Simulation summary

## Y$_2$PtAg in P4/mmm, No. 123
r2SCAN results
electron-phonon resistivity at 300 K: 20.8 μΩ cm